According to B2GP-PLYP-D3(BJ)//ωB97X-D3(BJ), the gas-phase ion-pair formation e⁻ + TeH(SiMe3) → TeH⁻ + SiMe3⁺ + e⁻ (remark: not checked against measurements) has a reaction threshold energy from thermochemistry at 0 K of 7.15 eV.

At the r2SCAN+rVV10 level, the ligand transfer F* + Hacac → acac* + HF, which hands acac to a top Al atom (originally bonded to 3 O and 3 F) on fluorinated α-Al2O3(0001), with 15.3 F per nm² (1.37 nm² cell) (remark: not checked against measurements; a surface atom is also pulled from its site; the product has a lower form) shows a net reaction energy including product desorption, relative to the separated reactants of 2.54 eV and an E_des(product) of 0.98 eV.

At the r2SCAN meta-GGA level, a Ga atom (bonded to 4 O; 3.18 Å from the defect) at interstitial H (charge -1; as H on metal; nearest metals Ga at 1.5 Å, Ga at 3.2 Å and In at 4.0 Å) in low-density a-InGaZnO4 (ρ = 4.75 g/cm³) (remark: such values missed their lab check; a learned potential made the glass; usually not the lowest form at this charge) shows a NQCC C_Q for Ga-71 of -14.3 MHz and an electric field gradient asymmetry parameter of 0.50.

According to r2SCAN ΔSCF on r2SCAN+rVV10 geometries, a C atom (in C4H10Al; bonded to 3 H and C; one of 2 alike) of reacted AlEt3 (split into C4H10Al (on O) and C2H5 (on Si)) on dried amorphous SiO2, with strained, exposed Si and 1.4 free OH per nm² (coverage 0.69 per nm²) (remark: not checked against measurements; one small patch, and a learned potential made the glass; the surface is metastable, as it has a lower form; other products may be lower) has a C 1s BE shift from gas-phase Et3Al (reference atom: C bonded to 3 H and C) of -0.26 eV, an initial-state part of the C 1s shift (relative to C bonded to 3 H and C in gaseous AlEt3) of 0.41 eV and a final-state (screening) part of the C 1s shift (relative to C bonded to 3 H and C in gaseous AlEt3) of -0.67 eV.

According to transition-state theory on rev-vdW-DF2//r2SCAN+rVV10, the reaction SiMe2(nBu)(NMe2) → SiMe2(nBu)* + NMe2* (SiMe2(nBu)(NMe2) = butyl(dimethylamino)dimethylsilane) on bare W(110) surface (cell footprint 1.13 nm², gas pressure set to 10 Pa) (remark: this method missed its lab check on sticking probabilities; a lower path may exist; crowded by its periodic images; with estimated vibrations) has a log10 of the first-order rate constant for reaction of the adsorbed species, in s⁻¹, at 250 °C of 7.0.

At the r2SCAN+rVV10 level, BCl3 adsorbed on bare TiN(111), ending in Ti (coverage 1.08 per nm², intact) (remark: this method missed its lab check; the slab's magnetism is unchecked; the slab's magnetism is probably much exaggerated; at best metastable, as a reacted form is lower in r2SCAN+rVV10) shows a binding energy to the surface (negative if bound) of -3.07 eV.

At the ωB97M-V//r2SCAN+rVV10 level, benzotriazole adsorbed on β-Si3N4(0001) with 6.0 NH2 and 6.0 NH per nm² (non-dissociative adsorption, θ = 0.67 nm⁻²) (remark: not checked against measurements) shows a binding energy to the surface (negative if bound) of -0.79 eV.

At the optB88-vdW//rev-vdW-DF2 level, the reaction Al(C2H5)3* → Al(C2H5)2* + C2H5* on Al-terminated RuAl(100) (remark: this method puts whole depositions too far uphill) shows a reaction energy for separately adsorbed reactants and products of 0.25 eV.